Simulation summary

formula & symmetry & theory & result \\
\hline
ZrCoIrAl & F-43m & r²SCAN & magnetic moment 0.00 μB/atom \\
C10H15N3O8 & P1 & HSE06 & calculated band gap 5.76 eV \\
FeNi6As & P4/mmm & r²SCAN & magnetisation 0.88 T; spin polarisation at Fermi level -47 % \\
BaIr2Si2 & P21/c & r²SCAN & states at Fermi level with spin-orbit coupling 0.30 per eV per atom \\
BaPdCuSn2 & P4/nmm & r²SCAN & states at Fermi level with spin-orbit coupling 0.50 per eV per atom \\
SrAuScS3 & P21/m & r²SCAN & bulk modulus 55 GPa \\
Sr3Pt2Au & Cmmm & r²SCAN & formation energy -0.81 eV/atom \\
Rh2IrInB & P4/mmm & r²SCAN & colour CIELAB (L*) 82; colour CIELAB (a*) -1; colour CIELAB (b*) 7; colour CIELAB (C*) 7 \\
Y3Mg3IrPtCu & P-6 & r²SCAN & permittivity at 633 nm (ε1) -6.6; permittivity at 633 nm (ε2) 20 \\
SrMgAu2 & R-3m & r²SCAN & volume 24.8 Å³/atom \\
MgAg3Zn2 & Cmmm & r²SCAN & unscreened plasma energy of free electrons 7.93 eV; least unscreened plasma energy over polarisations 7.40 eV; plasmonic quality −ε1/ε2 at 633 nm 1.4; sunlight absorbed by an opaque piece 19 %; daylight through a 10 nm film 35 %; width of hyperbolic range 0.00 eV \\
YIr2Al9 & I41/amd & r²SCAN & nearest neighbours (Ir–Al) 2.58 Å; nearest neighbours (Y–Al) 3.27 Å \\
Y5ON4 & Immm & r²SCAN & wavelength (dip in reflectance) 660 nm; reflectance (dip in reflectance) 1 % \\
AgScI4 & P2/m & r2SCAN+rVV10 & nearest neighbours (Sc–I) 2.87 Å; nearest neighbours (Ag–I) 2.98 Å \\
double perovskite Sr2SmSbO6 & - & r²SCAN & hole mass (along b) 5.8 m_e; hole mass (at 6° from a) 7.0 m_e; hole mass (at 6° from the normal to the ab plane) 7.8 m_e \\
Sc2RuAl & Fm-3m & r²SCAN & mean Bader basin volume (Sc) 10.9 Å³; mean Bader basin volume (Ru) 27.8 Å³; mean Bader basin volume (Al) 21.1 Å³ \\